DFT results

* strontium bismuth oxide (Sr₄Bi₂O) [P2₁/m], S at the O position, on 1 of 4 sublattice sites: sX-LDA theoretical gap between filled and empty levels 0.086 eV
* potassium copper sulfide (KCuS) [Pnma], (001) surface, 12.4 Å thick: r2SCAN+D3(BJ)-ATM surface energy 0.45 J/m2
* Y₂VIr₃ intermetallic [R-3m]: r2SCAN+SOC density of states within about 0.4 eV of the Fermi level 0.576 states/eV per atom
* TaW₃ intermetallic [Immm], (010) surface, 9.0 Å thick: r2SCAN+rVV10 work function 4.83 eV
* tin silicide (SnSi₃) [P3m1], Al at the Sn position (site 2 of 2), on 1 of 8 sublattice sites: DFT (r2SCAN) substitution energy -0.17 eV
* LaAgCu intermetallic [C2/m]: DFT (r2SCAN) lattice constant a 10.27 Å, lattice constant b 4.310 Å, lattice constant c 7.368 Å, density 7.803 g/cm³, mean distance to the nearest neighbour 2.738 Å, β of the conventional cell 125.9 °
* HfTi2Sb [Cmcm], (001) surface, 7.8 Å film: SevenNet-0 (machine-learned potential) surface energy 1.47 J/m2
* YPtAu₂ intermetallic [I4/mmm]: DFT (r2SCAN) density of states within about 0.2 eV of the Fermi level 0.344 states/eV per atom, mean Fermi velocity 6.848 10⁵ m/s
* LuOBr [R-3m], sheet, 2 layers: MS0 ionization energy 7.45 eV
* vanadium gold carbide (V₄AuC₃) [P6₃/mmc]: HISS density of states within about 0.4 eV of the Fermi level 0.388 states/eV per atom
* Pd5In6 [C2/m], neutral In vacancy (13-fold site), 33-atom cell, Pd-rich: r2SCAN+D3(BJ)-ATM formation energy 0.47 eV
* strontium calcium germanide (SrCaGe) [P4/nmm], In at the Ca position, on 1 of 8 sublattice sites: MACE-MPA-0 (machine-learned potential) substitution energy 0.41 eV